* monoclinic As2Se3 (P21/c): r²SCAN+D4 vacuum potential step across an isolated monolayer 0.00 eV
* AsTe2 (No. 12): r²SCAN+D4 vacuum potential step across an isolated monolayer 0.00 eV
* tetradymite-type Bi2Te2Se (No. 166): optB86b-vdW vacuum potential step across an isolated monolayer 0.00 eV
* Sb2Te2S (No. 166): r²SCAN+D4 vacuum potential step across an isolated monolayer 0.00 eV
* ScSb3Te6 (No. 166): r²SCAN+rVV10 vacuum potential step across an isolated monolayer 0.00 eV
* Bi2OTe2 (No. 129): r²SCAN+rVV10 vacuum potential step across an isolated monolayer 0.00 eV
* 2H-WTe2: r²SCAN+D4 vacuum potential step across an isolated monolayer 0.00 eV
* Si4TeS3 (No. 2): r²SCAN+D4 vacuum potential step across an isolated monolayer 0.18 eV
* GeSe (No. 63): r²SCAN+D4 vacuum potential step across an isolated monolayer 0.00 eV
* α-Bi2Te3: r²SCAN+rVV10 vacuum potential step across an isolated monolayer 0.00 eV
* ZrSeS (No. 156): r²SCAN+D4 vacuum potential step across an isolated monolayer 0.08 eV
* Ge4SeS3 (No. 2): r²SCAN+D4 vacuum potential step across an isolated monolayer 0.00 eV
* Ga2InTe3 (No. 12): vdW-DF3-opt2 vacuum potential step across an isolated monolayer 0.00 eV
* Y2Te2Se (No. 166): r²SCAN+rVV10 vacuum potential step across an isolated monolayer 0.00 eV